[rev-vdW-DF2//PBE0-D3(BJ)] gas-phase reaction SiH3N(C(CH3)(NCH(CH3)2))(CH(CH3)2) → CH3CH(CH3)NC(CH3)NC(CH3)CH3 + SiH4 (remark: the same calculation in ωB97M-V missed its lab check on main-group barriers): activation enthalpy ΔH‡ at 298 K, one step = 194.5 kJ/mol